Relaxed structures from a DFT study of perovskite BaTiO3 with 2 In for Ti and 1 O vacancy in 8 formula units; lowest arrangement found, stress-free

They can include metastable forms, forms that only their symmetry keeps from distorting, and reference structures, such as a clean host or a free molecule. Many lattices were held, and may come from another functional. Learned potentials proposed many of the starting structures, and made any amorphous part.

A crystal, started in the perovskite structure (8 Ba, 2 In, 23 O and 6 Ti atoms), loosely relaxed in PBEsol with the lattice free:
39
Lattice="8.0396 0.0089 -0.0034 0.0089 8.1064 0.0101 -0.0034 0.0101 8.1188" pbc="T T T"
O 4.24 1.725 1.982
O 7.853 1.74 1.98
In 2.02 2 2.032
O 6.039 3.973 2.041
O 2.022 4.141 2.019
In 6.041 6.044 2.044
O 0.073 6.147 2.024
O 3.977 6.152 2.019
O 2.023 7.987 2.02
Ti 6.042 2.2 2.153
Ti 2.024 6.112 2.17
O 6.055 1.998 4.008
Ba 0.035 4.075 4.147
Ba 3.977 4.065 4.147
O 2.038 6.092 4.055
Ba 0.048 0.007 4.152
Ba 3.961 0.018 4.155
O 2.046 2.083 4.173
O 6.065 6.247 4.158
O 2.025 0.069 6.08
O 6.055 0.108 6.087
Ti 1.934 1.989 6.096
O 0.044 2.088 6.082
O 4.094 2.092 6.083
O 2.038 4.127 6.082
O 6.064 4.165 6.083
Ti 5.963 6.031 6.099
O 0.075 6.1 6.079
O 4.066 6.106 6.078
Ti 5.97 1.943 6.209
Ti 1.953 6.009 6.179
O 2.041 2.083 7.998
O 2.035 6.093 8.021
O 6.061 6.23 8.03
O 6.054 2.029 8.063
Ba 0.025 4.056 8.114
Ba 3.974 4.055 8.11
Ba 0.069 8.083 8.077
Ba 3.94 8.085 8.074

A crystal, started in the perovskite structure (8 Ba, 2 In, 23 O and 6 Ti atoms), relaxed in r2SCAN+rVV10 with the lattice free:
39
Lattice="8.1195 -0.0075 -0.0002 -0.0075 8.1531 -0.0043 -0.0002 -0.0043 8.1084" pbc="T T T"
O 2.017 6.143 0.06
O 6.131 5.898 0.195
Ti 1.88 6.11 1.937
O 6.071 -0.005 2.025
In 2.027 2.075 2.02
O 7.923 2.235 1.967
O 4.258 2.264 1.968
O 0.006 6.107 2.032
O 4.164 6.078 2.035
Ti 5.983 6.305 2.026
Ti 6.077 1.837 2.101
O 2.039 4.228 2.055
O 2.046 8.074 2.051
O 6.09 2.067 3.928
O 6.136 5.901 3.858
Ba 0.028 4.04 4.099
Ba 3.997 4.063 4.101
O 2.024 6.14 4.116
Ba 0.025 8.133 4.106
Ba 3.963 8.144 4.122
O 2.059 2.048 4.154
O 6.113 0.086 6.05
Ti 2.011 6.033 5.983
O 2.027 0.055 6.09
Ti 1.925 1.947 6.078
O 0.061 2.031 6.066
O 4.111 2.027 6.074
O 6.112 3.928 6.053
O 2.027 4.138 6.081
In 6.083 6.078 6.077
O 0.102 6.154 6.103
O 3.951 6.156 6.106
Ti 5.976 2.035 6.201
O 2.051 2.051 7.997
Ba 0.035 4.059 8.028
Ba 3.968 4.098 8.05
Ba 0.015 8.145 8.047
O 6.089 2.044 8.083
Ba 3.947 8.143 8.053

A crystal, started in the perovskite structure (8 Ba, 2 In, 23 O and 6 Ti atoms), relaxed in PBEsol with the lattice free:
39
Lattice="8.0918 -0.0088 -0.0071 -0.0088 8.1287 -0.014 -0.0071 -0.0139 8.0921" pbc="T T T"
O 6.113 5.872 0.186
O 6.046 -0.008 2.043
In 2.019 2.071 2.026
O 7.89 2.249 1.971
O 4.249 2.286 1.973
O 2.03 4.219 1.994
O 0.003 6.099 2.015
O 4.136 6.063 2.01
Ti 5.958 6.28 2.023
O 2.043 8.05 1.987
Ti 6.055 1.832 2.124
Ti 1.876 6.093 2.125
O 6.112 5.837 3.832
O 6.068 2.049 3.946
O 2.008 6.123 3.996
Ba 0.026 4.016 4.136
Ba 3.965 4.049 4.122
Ba 0.018 8.106 4.133
Ba 3.929 8.115 4.135
O 2.046 2.033 4.152
O 6.089 0.074 6.038
O 0.096 6.13 6.038
O 3.93 6.132 6.034
O 2.015 0.042 6.075
Ti 1.917 1.938 6.084
O 0.052 2.017 6.073
O 4.083 2.01 6.074
O 6.086 3.902 6.051
O 2.014 4.111 6.066
In 6.055 6.047 6.059
Ti 5.953 2.016 6.206
Ti 1.998 6.011 6.16
O 2.043 2.032 7.986
Ba 0.028 4.039 8.049
O 2.009 6.112 8.027
Ba 3.926 8.109 8.046
O 6.063 2.017 8.079
Ba 3.954 4.072 8.056
Ba 0.013 8.101 8.056

A crystal, started in the perovskite structure (8 Ba, 2 In, 23 O and 6 Ti atoms), relaxed in LDA with the lattice free:
39
Lattice="8.0024 -0.0082 -0.0041 -0.0081 8.0561 -0.011 -0.0041 -0.0109 8.0031" pbc="T T T"
O 6.037 5.824 0.164
O 7.814 2.226 1.947
O 4.191 2.259 1.947
O 5.982 -0.007 2.007
In 1.998 2.05 1.99
O 2.006 4.178 1.965
O 4.078 6.008 1.979
O 7.99 6.028 1.978
Ti 5.91 6.222 1.989
O 2.015 7.975 1.96
Ti 5.991 1.82 2.071
Ti 1.878 6.038 2.072
O 6.036 5.792 3.791
O 6.001 2.035 3.904
O 1.988 6.066 3.952
O 2.02 2.009 4.092
Ba 0.03 3.99 4.071
Ba 3.926 4.016 4.061
Ba 0.023 8.041 4.068
Ba 3.897 8.045 4.07
O 1.994 0.031 5.996
O 6.018 0.078 5.966
Ti 1.914 1.937 6.002
O 0.038 2 5.993
O 4.028 1.994 5.993
O 6.016 3.874 5.976
O 1.993 4.064 5.988
In 5.991 5.998 5.981
O 0.095 6.077 5.962
O 3.89 6.078 5.961
Ti 5.908 2.004 6.104
Ti 1.98 5.977 6.065
O 2.019 2.01 7.888
Ba 0.033 4.01 7.946
O 1.989 6.058 7.942
Ba 3.897 8.04 7.946
O 5.998 2.009 7.994
Ba 3.918 4.036 7.951
Ba 0.02 8.036 7.953
